Computed values

GaAs (gallium monoarsenide) (No. 216), (110) cleavage through a layer of interstitial H, hydrogen at 4.4 atoms/nm² or 1 per planar primitive cell, neutral supercell, cleavage through a 2.00 Å gap between atomic planes exposing Ga and As on both sides, H on the relaxed post-cleave surface / DFT-r2SCAN / Bader charge on H -0.32 e / minimum H-Ga distance 1.548 Å / z(H) − z(topmost host atom) 1.24 Å / H magnetic moment 0.00 μB
Rh (metallic rhodium) (No. 225), (111) cleavage through a layer of interstitial H, Γ_H = 8.0 nm⁻² (1 per 2 primitive 2D cells), cell charge q = 0, cleavage between atomic planes spaced by 2.19 Å, pre-cleavage state with H in the host / DFT-r2SCAN / Bader charge on H -0.08 e / minimum H-Rh distance 1.946 Å / dilation normal to the plane of the sheet 0.12 Å